Calculated properties

NaAgClBr (R3m, rhombohedral), biaxially strained by +3% in the (0001) plane by MACE-MPA-0 (machine-learned potential) → E_strain 4.944 meV/atom, average in-plane normal stress (+ tensile, − compressive) 1.038 GPa
scandium indium aluminum nitride (Sc3In2AlN6) (C2/m, monoclinic), -2.4% (001) biaxial strain, out-of-plane dimension fixed by DFT-PBEsol (remark: doubtful) → E_strain 21.48 meV/atom
silicon dioxide (P6_222, hexagonal), +2% strain along [11-20], no Poisson relaxation by DFT-PBE → E_strain 3.189 meV/atom, σ_uniaxial (tensile > 0) 3.946 GPa
Pb5SnSe6 (P2/m), +0.8% biaxial strain in the (010) plane by GFN1-xTB (tight binding) → E_strain 1.791 meV/atom, average in-plane normal stress (+ tensile, − compressive) 1.398 GPa
VTiCN (R3m), -1% uniaxial strain along [1-100] by PET-OMat-S (machine-learned potential) → E_strain 1.087 meV/atom, σ_uniaxial (tensile > 0) -3.786 GPa
barium strontium fluoride (BaSrF4) (P4/nmm, tetragonal), biaxially strained by +1% in the (001) plane by SevenNet-0 (machine-learned potential) → E_strain 1.344 meV/atom, average in-plane normal stress (+ tensile, − compressive) 1.142 GPa
gallium(III) nitride, -2% uniaxial deformation along [0001] by Stillinger-Weber (force field) → E_strain 4.404 meV/atom, σ_uniaxial (tensile > 0) -6.080 GPa
Be3ZnO4 (I-42m), +1% biaxial strain in the (001) plane by DFT-PBEsol → E_strain 1.208 meV/atom, average in-plane normal stress (+ tensile, − compressive) 2.602 GPa
Ga3NO3 (R-3m, rhombohedral), +2% uniaxial deformation along [11-20] by GFN1-xTB (tight binding) → E_strain 2.310 meV/atom, σ_uniaxial (tensile > 0) 3.229 GPa
GeSi4 (Cm, monoclinic), biaxially strained by -0.5% in the (100) plane by GFN1-xTB (tight binding) → E_strain 0.568 meV/atom, average in-plane normal stress (+ tensile, − compressive) -0.810 GPa
cadmium mercury sulfide (Cd2HgS3) (I-4m2, tetragonal), biaxially strained by +2% in the (001) plane by DFT-PBEsol → E_strain 2.685 meV/atom, average in-plane normal stress (+ tensile, − compressive) 0.889 GPa
WTiV2O8 (C2/m), +4.5% uniaxial strain along [100], other dimensions held by PET-OMat-S (machine-learned potential) → E_strain 16.62 meV/atom, σ_uniaxial (tensile > 0) 10.22 GPa
SiGeO4 (I41md), +1% uniaxial strain along [001] by PBEsol+D3(BJ) → E_strain 1.338 meV/atom, σ_uniaxial (tensile > 0) 5.115 GPa
tantalum(V) oxide (C2/m, monoclinic), biaxially strained by -0.5% in the (001) plane by DFT (LDA) → E_strain 1.046 meV/atom, average in-plane normal stress (+ tensile, − compressive) -2.181 GPa
Mg2Cu intermetallic (P6_222, hexagonal), -2% uniaxial deformation along [1-100] by PET-MAD-S 1.6 (machine-learned potential) → E_strain 2.000 meV/atom, σ_uniaxial (tensile > 0) -1.815 GPa
marcasite-type ruthenium diantimonide, biaxially strained by +1% in the (001) plane by DFT-PBEsol → E_strain 4.245 meV/atom, average in-plane normal stress (+ tensile, − compressive) 3.257 GPa
InCrO3 (Pna21), +0.8% biaxial strain in the (100) plane by MACE-MPA-0 (machine-learned potential) → E_strain 1.319 meV/atom, average in-plane normal stress (+ tensile, − compressive) 2.363 GPa
matlockite-type SrFBr (P4/nmm), -1% uniaxial strain along [110] by DFT-PBE → E_strain 0.352 meV/atom, σ_uniaxial (tensile > 0) -0.487 GPa
TaNbP2 (C2), +1% biaxial strain in the (010) plane, other dimensions held by DFT (LDA) → E_strain 5.236 meV/atom, average in-plane normal stress (+ tensile, − compressive) 5.351 GPa
Mn2SSe (R-3m, rhombohedral), biaxially strained by +3.6% in the (11-20) plane by MACE-MPA-0 (machine-learned potential) (remark: not the ground state) → E_strain 14.76 meV/atom, average in-plane normal stress (+ tensile, − compressive) 3.414 GPa
GeBiSbTe4 (R3m, rhombohedral), biaxially strained by +2% in the (0001) plane by DFT-PBEsol → E_strain 4.998 meV/atom, average in-plane normal stress (+ tensile, − compressive) 1.216 GPa
titanium cobalt antimonide (Ti5CoSb2) (I4/mcm, tetragonal), biaxially strained by +3% in the (100) plane by PET-OMAD-S (machine-learned potential) → E_strain 18.73 meV/atom, average in-plane normal stress (+ tensile, − compressive) 5.718 GPa
elpasolite cesium sodium indium chloride, biaxially strained by +1.6% in the (001) plane by DFT-PBEsol → E_strain 1.759 meV/atom, average in-plane normal stress (+ tensile, − compressive) 0.686 GPa
lanthanum titanium silicide (LaTiSi2) (Pmn2_1, orthorhombic), +1% (001) biaxial strain, out-of-plane dimension fixed by PET-OMAD-S (machine-learned potential) → E_strain 2.697 meV/atom, average in-plane normal stress (+ tensile, − compressive) 2.212 GPa
indium gallium aluminum nitride (InGa3Al2N6) (Cm, monoclinic), biaxially strained by +1.5% in the (001) plane by SevenNet-0 (machine-learned potential) → E_strain 6.022 meV/atom, average in-plane normal stress (+ tensile, − compressive) 5.239 GPa
ruthenium iridium oxide (Ru3IrO8) (Cmmm, orthorhombic), biaxially strained by +2% in the (010) plane by GFN1-xTB (tight binding) → E_strain 7.689 meV/atom, average in-plane normal stress (+ tensile, − compressive) 5.776 GPa
manganese tantalum oxide (Mn2Ta2O7) (Fd-3m, cubic), +1.6% (001) biaxial strain, out-of-plane dimension fixed by SevenNet-l3i5 (machine-learned potential) (remark: not the ground state) → E_strain 7.362 meV/atom, average in-plane normal stress (+ tensile, − compressive) 5.621 GPa
magnesium zinc oxide (MgZn3O4) (P3m1, trigonal), -3% uniaxial deformation along [0001] by SevenNet-0 (machine-learned potential) → E_strain 4.519 meV/atom, σ_uniaxial (tensile > 0) -3.704 GPa
Ba4OBr6 (P63mc), -2.25% uniaxial strain along [0001], other dimensions held by PET-OMat-S (machine-learned potential) → E_strain 2.027 meV/atom, σ_uniaxial (tensile > 0) -0.823 GPa
hexagonal zinc(II) sulfide, +2.25% uniaxial deformation along [0001] by DFT (LDA) → E_strain 3.796 meV/atom, σ_uniaxial (tensile > 0) 3.164 GPa
WPI, sheet, +1.5% biaxial strain in its plane by DFT-r2SCAN → E_strain 3.732 meV/atom, mean in-plane stress (σxx + σyy)/2 (negative in compression) 1.327 N/m
AuCu3-type ScIn3 (Pm-3m, cubic), biaxially strained by -1% in the (111) plane by DFT-r2SCAN → E_strain 1.826 meV/atom, average in-plane normal stress (+ tensile, − compressive) -1.197 GPa